Simulation summary

Crystal, Symmetry, Case, Theory, Remark, Result, lab value
Ir2Ta2La, I4/mmm, -, revTPSS, -, density of states within about 0.4 eV of the Fermi level 0.610 states/eV per atom, -
Fe6Co, R-3m, "neutral Fe vacancy (next to 3 Co and 5 Fe), 28-atom cell", HSE03, -, density of states within about 0.4 eV of the Fermi level 0.476 states/eV per atom; spin polarisation near the Fermi level -54.20 %; net spin moment of the cell 71.48 μB; largest spin moment on one atom 3.076 μB, -
Ba2CuZnO4, P4/mmm, "Li substituting for Cu, 1 in 4", LDA, -, density of states within about 0.4 eV of the Fermi level 0.095 states/eV per atom, -
Mo3WTe8, Pm, -, r²SCAN+D3(BJ), -, density of states within about 0.4 eV of the Fermi level 0.275 states/eV per atom; energy of mixing from MoTe2 and WTe2 in the P21/m structure 0.132 meV/atom, -
SnAu2Mg4, R-3m, "lead substituting for tin, substitution level 1/4", PBEsol, -, density of states within about 0.4 eV of the Fermi level 0.339 states/eV per atom, -
NbTiCr2N4, P1, "sulfur substituting for nitrogen (site 5 of 8), substitution level 1/16", PBEsol, -, density of states within about 0.4 eV of the Fermi level 0.463 states/eV per atom; spin polarisation near the Fermi level -6.04 %; net spin moment of the cell 1.319 μB; largest spin moment on one atom 2.152 μB, -
Co3Si, P6_3/mmc, "gallium substituting for silicon, substitution level 1/6", HSE06, -, density of states within about 0.4 eV of the Fermi level 0.308 states/eV per atom; spin polarisation near the Fermi level -20.87 %; net spin moment of the cell 29.48 μB; largest spin moment on one atom 1.800 μB, -
InIr2W, P4/mmm, "silver substituting for indium, substitution level 1/8", PBEsol, -, density of states within about 0.4 eV of the Fermi level 0.484 states/eV per atom, -
RuNi6Zn, P4/mmm, -, LDA, -, density of states within about 0.4 eV of the Fermi level 1.420 states/eV per atom, -
Al5Ag2Sr, Immm, -, BEEF-vdW, -, density of states within about 0.4 eV of the Fermi level 0.301 states/eV per atom, -
NiIrY2, P4/mmm, -, TASK, -, density of states within about 0.4 eV of the Fermi level 0.487 states/eV per atom, -
B2 InPd, -, -, optB86b-vdW, -, density of states within about 0.4 eV of the Fermi level 0.377 states/eV per atom, -
rhombohedral vanadium(III) oxide, -, -, r²SCAN+rVV10, -, density of states within about 0.4 eV of the Fermi level 0.486 states/eV per atom; spin polarisation near the Fermi level 98.88 %; largest spin moment on one atom 1.653 μB, ordered moment 1.2 μB (for V)
CV2, P-3m1, "antimony substituting for vanadium, substitution level 1/18", LDA, -, density of states within about 0.4 eV of the Fermi level 0.577 states/eV per atom, -
EuBi2O4Cl, P4/mmm, -, LDA+U+SOC, -, "density of states within about 0.4 eV of the Fermi level 0.004 states/eV per atom; largest spin moment on one atom 5.889 μB; largest orbital moment on one atom, in size 1.619 μB", -
Sn3SrBa4O12, Im-3m, "neutral tin monovacancy, 40-atom simulation cell", vdW-DF-C09, -, density of states within about 0.4 eV of the Fermi level 0.945 states/eV per atom, -
GaCoRuV, F-43m, "molybdenum substituting for vanadium, substitution level 1/8", r2SCAN, -, density of states within about 0.4 eV of the Fermi level 0.537 states/eV per atom; spin polarisation near the Fermi level 79.78 %; net spin moment of the cell 9.034 μB; largest spin moment on one atom 1.328 μB, -
Sc3Mg5, Cmmm, "lutetium substituting for scandium (14-fold site), substitution level 1/12", PBEsol, -, density of states within about 0.4 eV of the Fermi level 0.877 states/eV per atom, -
Sn3In, I4/mmm, "lead substituting for indium, substitution level 1/8", r²SCAN+rVV10+SOC, doubtful, density of states within about 0.4 eV of the Fermi level 0.449 states/eV per atom, -
AlGa2N2As, P3m1, "sulfur substituting for arsenic (next to 1 Al and 3 Ga), 12.5% S substitution", r2SCAN, -, density of states within about 0.4 eV of the Fermi level 0.101 states/eV per atom, -
Mo2WTaN4, P-3m1, "neutral tantalum monovacancy, 32-atom simulation cell", r²SCAN+D3(BJ), -, density of states within about 0.4 eV of the Fermi level 0.363 states/eV per atom, -
In2La3Ba, Pmc2_1, "lead substituting for indium (10-fold site), substitution level 1/8", WC, -, density of states within about 0.4 eV of the Fermi level 1.129 states/eV per atom, -
Pt6VZr, P4/mmm, "neutral platinum monovacancy (next to 8 Pt and 4 Zr), 32-atom simulation cell", PBEsol, -, density of states within about 0.4 eV of the Fermi level 0.739 states/eV per atom; spin polarisation near the Fermi level 60.48 %; largest spin moment on one atom 1.339 μB, -
Ge3Bi2Te6, P1, "Al substituting for Ge (site 3 of 3), 1 in 9", rVV10, -, density of states within about 0.4 eV of the Fermi level 0.229 states/eV per atom, -